First-principles data

Crystal & Space group & Theory & Result & expt. \\
\hline
Lu$_3$SnN (lutetium tin nitride) & #221 & r²SCAN & crystallographic density D$_x$ 10.92 g/cm3; E$_{compound}$ − E$_{competing}$ phases 98 meV atom⁻¹; cohesive energy 5.33 eV/atom; Fermi-level density of states 0.56 per eV per atom & - \\
Sr$_2$Co$_2$O$_5$ (strontium cobalt oxide) & #47 & r²SCAN+U & crystallographic density D$_x$ 5.41 g/cm3 & - \\
Lu$_3$UN$_4$ (lutetium uranium nitride) & #139 & r²SCAN & crystallographic density D$_x$ 12.48 g/cm3; E$_{compound}$ − E$_{competing}$ phases 32 meV atom⁻¹; cohesive energy 6.60 eV/atom; Fermi-level density of states 0.32 per eV per atom & - \\
SrRhF$_6$ (strontium rhodium fluoride) & #166 & r²SCAN & crystallographic density D$_x$ 4.81 g/cm3; E$_{compound}$ − E$_{competing}$ phases -57 meV atom⁻¹; cohesive energy 4.28 eV/atom & - \\
RbRu2P2 & I4/mmm & r²SCAN & crystallographic density D$_x$ 5.41 g/cm3; E$_{compound}$ − E$_{competing}$ phases -91 meV atom⁻¹; cohesive energy 4.76 eV/atom; Fermi-level density of states 0.44 per eV per atom & - \\
YFe$_4$Al$_4$Si$_4$ (yttrium iron aluminum silicide) & #139 & r²SCAN & crystallographic density D$_x$ 5.06 g/cm3; cohesive energy 4.64 eV/atom; Fermi-level density of states 0.27 per eV per atom & - \\
neighborite (NaMgF$_3$) & - & r²SCAN+rVV10 & crystallographic density D$_x$ 3.18 g/cm3; E$_{compound}$ − E$_{competing}$ phases -26 meV atom⁻¹; cohesive energy 4.67 eV/atom & density = 3.058 g/cm³ (orthorhombic perovskite, 298 K) \\
Hg2TeAt2 & P3 & r²SCAN+rVV10 & crystallographic density D$_x$ 7.44 g/cm3; E$_{compound}$ − E$_{competing}$ phases 94 meV atom⁻¹ & - \\